Calculated properties

Q: What does r2SCAN+rVV10, from the Fermi surface give for Ti2InN [P63/mmc]?
A: The mean intraband plasma frequency is 3.32 eV.

Q: What does r²SCAN give for tetragonal lithium aluminum sulfide LiAlS$_2$ [P$\bar{4}$m2, #115]?
A: The computed bandgap energy is 3.7 eV.

Task: estimate the r2SCAN+rVV10 result for orthorhombic ITl.
Answer: electron effective mass 0.28 m_0

Task: estimate the r2SCAN+rVV10 result for rhombohedral Li$_2$O$_6$SbV [R3, #146].
Answer: calculated density 4.90 g/cm^3, decomposition energy ΔE$_d$ (compound minus competing phases) 74 meV per atom and cohesive energy per atom 4.96 eV atom⁻¹

Task: estimate the r²SCAN result for rhombohedral MgSb$_2$Te$_4$ [R$\bar{3}$m, #166].
Answer: calculated density 5.72 g/cm^3, decomposition energy ΔE$_d$ (compound minus competing phases) 22 meV per atom and cohesive energy per atom 2.64 eV atom⁻¹

Q: What does r2SCAN+rVV10 give for monoclinic rubidium chloride RbCl$_5$ [Cm, #8]?
A: The V/N is 30 A^3/atom.

Task: estimate the r2SCAN+rVV10 result for orthorhombic Cl$_6$GeMgRb$_2$ [Pmc2$_1$, #26].
Answer: net magnetic moment μ 0.0 μB/atom

Q: What does r²SCAN give for KHg2-type Al$_2$Sr?
A: The formation enthalpy is -0.3 eV atom⁻¹.

Q: What does r2SCAN+rVV10 give for orthorhombic CsF$_3$HfO [Pmmm, #47]?
A: The lowest optical phonon frequency is -68 1/cm and the ω$_{max}$(Γ) with LO–TO splitting is 784 1/cm.

Task: estimate the r²SCAN result for orthorhombic ClK$_3$O [Pnma, #62].
Answer: ε$_∞$ 2.58

Task: estimate the HSE result for monoclinic Cl$_2$NbO [C2, #5].
Answer: computed minimum direct band gap 1.88 eV

Task: estimate the r2SCAN+rVV10 result for orthorhombic rhodium telluride Rh$_3$Te$_4$ [Cmce, #64].
Answer: V/N 22 A^3/atom

Q: What does r²SCAN give for ThSb2 [I4/mmm]?
A: The intrinsic resistivity at 300 K is 26 micro-ohm cm.

Q: What does r²SCAN give for monoclinic AlSbTeZn [Cm, #8]?
A: The net magnetic moment μ is 0.0 μB/atom.

Task: estimate the r²SCAN result for orthorhombic BrF$_3$ [P2$_1$2$_1$2$_1$, #19].
Answer: ε$_∞$ 2.87

Q: What does r2SCAN+rVV10 give for monoclinic Cs$_2$GeS$_4$Zn [C2, #5]?
A: The calculated density is 3.68 g/cm^3, the decomposition energy ΔE$_d$ (compound minus competing phases) is 7 meV per atom and the cohesive energy per atom is 3.56 eV atom⁻¹.

Q: What does vdW-DF-cx give for BaPb2Cl6 [P321]?
A: The net magnetic moment μ is 0.0 μB/atom.

Q: What does r2SCAN+rVV10 give for tetragonal gold bromide AuBr$_3$ [I4/mcm, #140]?
A: The formation enthalpy is -0.1 eV atom⁻¹.
In the lab, AuBr3 (P21/c) shows a formation enthalpy of -54.4 kJ/mol (298 K).

Task: estimate the r²SCAN result for BaZn2S3 [P-4m2].
Answer: computed minimum direct band gap 1.95 eV

Task: estimate the Boltzmann equation in PET-MAD, on a structure that the potential relaxed and DFT didn't result for Co2Sn3Te3 [R-3] (temperature: 300).
Answer: average phonon thermal conductivity at 300 K from Boltzmann transport with an ML potential 6.34 W m⁻¹ K⁻¹, maximum directional lattice thermal conductivity κ$_{lat}$ at T = 300 K (BTE with MLIP force constants) 6.67 W m⁻¹ K⁻¹, MLIP-BTE phonon thermal conductivity at 300 K, minimised over all directions 6.17 W m⁻¹ K⁻¹, highest-to-lowest directional ratio of lattice thermal conductivity κ$_l$ at 300 K obtained by solving the BTE with a machine learning potential (MLP) 1.08, κ$_L$,avg (300 K, isotopically pure, BTE, MLIP) 6.55 W m⁻¹ K⁻¹ and average phonon broadening relative to mode frequency at 300 K from the BTE with a machine-learning force field 0.5 %
In the lab, CoSn1.5Te1.5 (alloy, ternary skutterudite, rhombohedral, R-3) shows a thermal conductivity of 0.6 W/(m K) (300 K).

Task: estimate the r²SCAN result for BaGaSnH [P3m1].
Answer: computed bandgap energy 0.6 eV

Task: estimate the r2SCAN+rVV10 result for monoclinic barium manganese cadmium arsenide Ba$_2$MnCd$_3$As$_4$ [P2$_1$/m, #11].
Answer: net magnetic moment μ 0.0 μB/atom

Task: estimate the r2SCAN+rVV10 result for NaLi3S2 [P21/m].
Answer: calculated density 1.92 g/cm^3, decomposition energy ΔE$_d$ (compound minus competing phases) 38 meV per atom and cohesive energy per atom 3.45 eV atom⁻¹

Q: What does r2SCAN+rVV10 give for monoclinic rubidium yttrium mercury sulfide RbYHgS$_3$ [P2$_1$/m, #11]?
A: The calculated density is 4.68 g/cm^3 and the cohesive energy per atom is 3.99 eV atom⁻¹.